First-principles data

crystal	symmetry	method	mean N Bader volume [Å³]	mean H Bader volume [Å³]	mean Fe Bader volume [Å³]	mean Cl Bader volume [Å³]
NH4FeCl3	P1	r2SCAN+U+rVV10	15.7	3.0	10.5	29.2